Computed values

[r²SCAN] amorphous In-Ga-Zn-O (In:Ga:Zn = 5:1:6), Zn atom (bonded to 4 O; 2.51 Å from the defect) at interstitial H (charge +1; as a hydroxyl; nearest metals Zn at 2.5 Å, In at 2.6 Å, In at 2.7 Å, In at 3.1 Å and Ga at 3.2 Å) (remark: such values missed their lab check; a learned potential made the glass): ⁶⁷Zn NMR quadrupolar coupling parameter C_Q = 26.6 MHz, EFG tensor asymmetry = 0.75
[r²SCAN] amorphous In-Ga-Zn-O (In:Ga:Zn = 1:3:6), Zn atom (bonded to 4 O; to 5 O without the defect; 2.91 Å from the defect) at an O vacancy (charge 0; the missing O was bonded to 1 Ga and 3 Zn; nearest metals Zn at 1.4 Å, Zn at 1.6 Å, Zn at 2.0 Å, Ga at 2.5 Å and Zn at 2.9 Å) (remark: such values missed their lab check; a learned potential made the glass): ⁶⁷Zn NMR quadrupolar coupling parameter C_Q = 42.5 MHz, EFG tensor asymmetry = 0.42
[r²SCAN with semicore states] amorphous InGaZnO4 (cooled at 3 K/ps), Zn atom (bonded to 5 O at 2.02 to 2.10 Å), defect-free, quenched sample 3 (remark: such values missed their lab check; a learned potential made the glass): ⁶⁷Zn NMR quadrupolar coupling parameter C_Q = 15.0 MHz
[r²SCAN] amorphous In-Ga-Zn-O (In:Ga:Zn = 2:1:1), Zn atom (bonded to 4 O at 1.94 to 2.05 Å), defect-free, quenched sample 3 (remark: such values missed their lab check; a learned potential made the glass): ⁶⁷Zn NMR quadrupolar coupling parameter C_Q = 22.1 MHz, EFG tensor asymmetry = 0.50